Computed values

crystal; symmetry; case; theory; remark; result
Sr3WO6; R-3; C-for-O substitution, 18f lattice site located at 0.03, 0.18, 0.41; r²SCAN with HSE06 band edges; further charges may be stable; "ε(+1/-2) − Ev 3.26 eV; Ec − ε(+1/-2) 1.48 eV"
Rb4ThMo4O16; C2/c; Rb-on-Th antisite defect; r²SCAN with HSE06 band edges; -; "number of unpaired electrons per defect of charge +1 0.00; number of unpaired electrons per defect of charge 0 1; number of unpaired electrons per defect of charge -1 0.00; number of unpaired electrons per defect of charge -2 1; number of unpaired electrons per defect of charge -3 0.00"